Calculated properties

With r2SCAN+rVV10, we obtain for a substitutional N impurity at the S site (NS) in CdI2-type hafnium disulphide (remark: this charge state isn't settled) a distance from the N atom to its nearest neighbour, Hf (charge 0) of 2.02 Å and a displacement of the N atom from the lattice site (charge 0) of 0.67 Å.